Calculated properties

Formula  Space group  Case  Theory  Remark  Result
vacancy-ordered double perovskite Cs2SnCl6  -  -  vdW-DF-cx  doubtful: it includes the strain energy of another functional's geometry  ΔHf -1.73 eV per atom
Rb2HgF6  #225  -  MS0  -  reflectivity R(λ = 589 nm) 23.32 %; refractive index n (λ = 589 nm) 2.358; k at 589 nm 1.012; refractive index n (λ = 193 nm) 1.523; k at 193 nm 0.005
Ta2WCo5  #47  at 12 GPa  PBEsol  -  N(E) within ~0.2 eV of EF 0.914 states/eV per atom
LiNbIrAl  P4/nmm  -  LDA  doubtful: it includes the strain energy of another functional's geometry  energy relative to the ordered F-43m structure 226.7 meV per atom
In3Ga3Al4P6As4  #8  -  PET-OMat-S (machine-learned potential)  -  ΔHf -0.39 eV per atom
Sc3SiCP2N  #6  -  r2SCAN  -  mean Sc-site bond distance (CN = 2) 2.196 Å
Zn2GeO4  #148  -3% [0001] uniaxial strain  HSE06  -  wavenumber of the lowest-lying optical phonon at the Brillouin zone centre (negative if imaginary) 68.06 cm^-1
Ta5Al6  #65  -  r2SCAN  -  N(E) within ~0.4 eV of EF 0.476 states/eV per atom